First-principles data

Task: estimate the hybrid DFT (HSE06) result for BiCsO₇Ta₂ in Pmc2₁.
Answer: average volume per atom 15.8 Å^3/atom

Task: estimate the r²SCAN+rVV10 result for uranium(VI) oxide (UO₃) in P3̄m1 (temperature: 300).
Answer: κ_lat along the highest-conductivity axis (T = 300 K, r2SCAN+rVV10) 7.5 W/m·K, minimum principal component of κph(300 K) from the BTE at the r²SCAN level 1.06 W/m·K, κL,max/κL,min (r2SCAN+vdW, 300 K) 7.0, isotopically pure average lattice thermal conductivity at 300 K (r2SCAN, BTE) 5.33 W/m·K, mean relative phonon linewidth at 300 K (dispersion-corrected r2SCAN) 2.5 % and coherence fraction κC/(κP + κC) at 300 K from r2SCAN BTE calculations 6 %

Q: What does PBEsol with the coupling to phonons give for As₄BaPd₂ in I4/mmm?
A: The electronic heat capacity coefficient γel is 8.24 mJ/(mol K²).

Q: What does hybrid DFT (HSE06) give for AlLaPbS₄ in P2₁?
A: The calculated direct gap Eg^dir is 3.48 eV and the calculated Eg (with SOC) is 3.03 eV.

Q: What does DFT (r2SCAN) give for BaCaRh2H6 in Fm-3m?
A: The r2SCAN resistivity of a square wire of width 8 nm at 300 K is 9.6 μΩ-cm.

Task: estimate the DFT (r2SCAN) result for Au₃Sb₂Tl₂ in P2/m.
Answer: D_calc 10.59 g/cm³, crystal binding energy relative to isolated atoms 2.82 eV/atom and density of states at the Fermi level 0.277 per eV per atom

Task: estimate the hybrid DFT (HSE06) result for BeHLi₂Sb in P3m1.
Answer: calculated direct gap Eg^dir 2.80 eV, D_calc 2.98 g/cm³ and formation energy with respect to competing phases 95 meV atom⁻¹

Q: What does TASK give for silver tetrabromomercurate (Ag₂HgBr₄) in P4̄2m?
A: The calculated Eg^dir − Eg (TASK) is 0.00 eV.

Q: What does DFT (PBEsol) give for Al₃CdPd₄ in Im3̄m?
A: The average volume per atom is 14.8 Å^3/atom.

Q: What does DFT (PBEsol) give for zirconium silicon telluride (ZrSiTe) in P4/nmm (wavelength: 633, thickness: 10)?
A: The lowest principal plasma energy is 1.23 eV, the intermediate-to-maximum principal plasma frequency ratio is 1, the 633 nm reflectivity is 45 %, the localised surface plasmon Q factor (−ε1/ε2) for 633 nm light is 0.00, the lightness L* is 74 and the a* (redness/greenness) is -1.

Task: estimate the DFT (r2SCAN) result for B₂C₆Ca in P6/mmm.
Answer: D_calc 2.15 g/cm³, formation energy with respect to competing phases 34 meV atom⁻¹, crystal binding energy relative to isolated atoms 6.90 eV/atom and density of states at the Fermi level 0.04 per eV per atom

Q: What does r²SCAN, of the electrons alone give for KPb2SbTe4 in R3m?
A: The birefringence Δn is 1.308 and the refractive index is 3.917.